First-principles data

AgAlGeTe4 (I-4, No. 82)
functional: HSE06+D3
calculated band gap: 0.95 eV

Be2GeO4 (Pc, No. 7), temperature: 300
functional: r²SCAN
lattice thermal conductivity along c at 300 K by the Boltzmann equation in r2SCAN: 57.87 W/(m K)
ratio of the lattice thermal conductivity to the linear expansion at 300 K in r2SCAN: 12.66 MW/m

boric oxide (Pbcn, No. 60), temperature: 300, bands: hse06, doping: 19
functional: Boltzmann transport at a constant relaxation time (r²SCAN's bands fitted to HSE06's, with spin-orbit coupling)
Seebeck coefficient with 10¹⁹ holes per cm³ at 300 K from the bands alone: 611 μV/K
conductivity mass with 10¹⁹ holes per cm³ at 300 K: 3.02 mₑ
complexity factor with 10¹⁹ holes per cm³ at 300 K: 7.5
peak power factor with holes at 300 K for 10 fs: 43.9 μW/(cm K²)
peak power factor with holes at 300 K for 10 fs along the best axis: 79.0 μW/(cm K²)
ratio of the best axis's peak power factor with holes at 300 K to the worst axis's at that doping: 4.4

BaBi2Si3O9(TeO3) (P213)
functional: r²SCAN
bulk modulus: 72 GPa

gallium sesquiselenide (C2/m, No. 12), temperature: 900, bands: hse06, carriers: holes, doping: 19
functional: strained cells' stresses (r²SCAN+rVV10)
longitudinal modulus, as AMSET was given it: 35 GPa

In3Ga4AlSe12S8 (P1, No. 1)
functional: r²SCAN+rVV10
magnetic moment: 0.00 μB/atom

Cu6SnO8 (Fm-3m, No. 225), temperature: 300, grain: 50
functional: Boltzmann equation in r²SCAN+U
remark: without scattering by spins
mean lattice thermal conductivity at 300 K by the Boltzmann equation in r2SCAN+U: 12.66 W/(m K)
lattice thermal conductivity in its worst direction at 300 K by the Boltzmann equation in r2SCAN+U: 12.66 W/(m K)
ratio of the best direction's lattice thermal conductivity to the worst's at 300 K by the Boltzmann equation in r2SCAN+U: 1.00
mean lattice thermal conductivity in r2SCAN+U at 300 K in grains of 50 nm: 5.3 W/(m K)

LiNb2Pd (P4/nmm), spin-orbit: if heavy
functional: r²SCAN with the coupling to phonons
Sommerfeld coefficient γ in r2SCAN, with any correction for spin-orbit coupling: 12.56 mJ/(mol K²)

RuPt5 (P4/mmm)
functional: r²SCAN
magnetic moment: 0.00 μB/atom

shandite-type Ni3In2S2, spin-orbit: if heavy
functional: phonons alone in r²SCAN, at 300 K
phonon-limited resistivity at 300 K: 24.88 μΩ cm
mean free path of electrons at 300 K in r2SCAN, with any correction for spin-orbit coupling: 8.7 nm

Sr8Ni7H24 (Pm-3m, No. 221)
functional: GGA-PBEsol
density: 4.88 g/cm³
energy above competing phases: -5 meV/atom
states at Fermi level: 0.15 per eV per atom

K2SnNb3O9 (Pmm2)
functional: r²SCAN
calculated band gap: 0.00 eV